DFT results

1. SbBr3 (space group Pnma): r²SCAN+D3 effective mass of electrons 1.07 m_0